Simulation summary

Within HSE06, the point defect K(Ga) in α-gallium(III) nitride (charge -1, spin 1/2, about Cs symmetry, nucleus: Ga with 4 N at 1.93 to 1.95 Å, 4.59 Å from the atom with the most spin, mean of 2 alike) (remark: rough, as it's sensitive to the k-mesh; the isotropic part lacks core polarization) is found to have an isotropic ⁶⁹Ga hyperfine coupling a of 3.84 MHz and an axial ⁶⁹Ga hyperfine coupling b (A∥ = a + 2b) of 2.77 MHz.

Within DD-PBE0 on HSE06 geometries, the (O(P) + Si(Ga)) complex in zinc blende gallium(III) phosphide (charge -1, spin 1/2, about C1 symmetry, nucleus: Ga with 4 P at 2.37 to 2.39 Å, 4.25 Å from the atom with the most spin) (remark: this charge is never the stable one; the isotropic part lacks core polarization) is found to have an isotropic ⁶⁹Ga hyperfine coupling a of 192 MHz and an axial ⁶⁹Ga hyperfine coupling b (A∥ = a + 2b) of 4.49 MHz.

Within r2SCAN on HSE06 geometries, the (Be(Ga) + H(i)) complex in β-gallia (charge +1, spin 1/2, on the Ga site with 4 O at a mean 1.84 Å, about C1 symmetry, nucleus: Ga with 4 O at 1.82 to 1.87 Å, 3.36 Å from the atom with the most spin) (remark: the isotropic part lacks core polarization; in a test radical the isotropic part was over 25% off the all-electron value) is found to have an isotropic ⁶⁹Ga hyperfine coupling a of -32.7 MHz and an axial ⁶⁹Ga hyperfine coupling b (A∥ = a + 2b) of 0.64 MHz.

Within DD-PBE0 on HSE06 geometries, the (Ga(As) + V(As)) complex in zinc blende gallium(III) arsenide [F-43m, cubic] (charge 0, spin 1/2, about C1 symmetry, nucleus: Ga with 3 As at 2.50 to 2.63 Å and 1 Ga at 2.80 Å, 5.2 Å from the atom with the most spin) (remark: the isotropic part lacks core polarization) is found to have an isotropic ⁶⁹Ga hyperfine coupling a of -41.4 MHz and an axial ⁶⁹Ga hyperfine coupling b (A∥ = a + 2b) of -0.90 MHz.